Calculated properties

Task: estimate the DFT (PBEsol) result for a V$_\text{Al}^{×}$ center in C15 YAl$_{2}$ (Al-rich environment, 24 atoms per supercell).
Answer: ΔE$_{f}$ 2.22 eV

Q: What does DFT (PBE) give for Ba2CaOsO6 (space group Fm-3m)?
A: The a-axis lattice constant is 8.440 angstrom, the ρ is 6.640 g/cm^3, the mean nearest-neighbor separation is 2.182 angstrom and the minimum distance between any two atoms is 1.937 angstrom.
Experiment gives it a = 8.319 Å (double perovskite).

Task: estimate the DFT (PBE) result for a neutral Na vacancy in NaBr (space group R-3m) (under +1.5% of biaxial strain in the (111) plane, 32-atom cell, Br-rich).
Answer: ΔE$_{f}$ 0.97 eV

Q: What does DFT (r2SCAN) give for a (0 1 0) slab of monoclinic ordered Ga$_{0.5}$Al$_{0.5}$As (space group Cm) (6.0 Å slab)?
A: The specific surface energy is 0.75 J/m².

Task: estimate the DFT (PBE) result for a (0 1 0) slab of orthorhombic Nb$_{3}$CN$_{2}$ (space group Immm) (8.8 Å slab).
Answer: mean nearest-neighbor separation 2.160 angstrom, film thickness measured between the outermost atomic centers 7.020 angstrom and minimum distance between any two atoms 2.102 angstrom

Q: What does PET-OMAD-S (machine-learned potential) give for the (111) surface of SrH2 (space group Fm-3m) (10.2 Å film)?
A: The specific surface energy is 0.37 J/m².

Task: estimate the revPBE result for a (11$\bar{2}$0) slab of rhombohedral Au$_{2}$CdHfSn$_{2}$ (space group R3m) (6.9 Å slab).
Answer: density of states N(E) averaged over approximately E$_{F}$ ± 0.2 eV 0.640 states/eV per atom

Q: What does PET-OMAD-S+D3(BJ) (machine-learned potential) give for hexagonal ZnSe?
A: The formation energy from the elements is -0.60 eV atom⁻¹.
As measured, ZnSe (stilleite, F-43m) has a formation enthalpy of -163 kJ/mol.

Task: estimate the DFT (PBE) result for a P$_\text{C}$ center in a sheet of C (3.12% P-doped).
Answer: VBM depth below vacuum 4.38 eV

Task: estimate the revPBE result for LaRh3B2 (space group P6/mmm).
Answer: density of states N(E) averaged over approximately E$_{F}$ ± 0.4 eV 0.456 states/eV per atom

Q: What does DFT (PBEsol) give for a (11$\bar{2}$0) slab of trigonal ordered CdS$_{0.5}$Se$_{0.5}$ (space group P3m1) (6.3 Å slab)?
A: The CBM depth below vacuum is 4.07 eV.

Q: What does DFT (PBEsol) give for an As$_\text{Sb}$ center (next to 6 Cr) in trigonal Cr$_{3}$NiSb$_{4}$ (space group P$\bar{3}$m1) (25% As-doped)?
A: The density of states N(E) averaged over approximately E$_{F}$ ± 0.4 eV is 0.706 states/eV per atom, the spin polarization near the Fermi level is 2.63 %, the M$_{tot}$ per cell is 7.79 μ_B and the largest single-site spin moment (m$_{max}$) is 2.620 μ_B.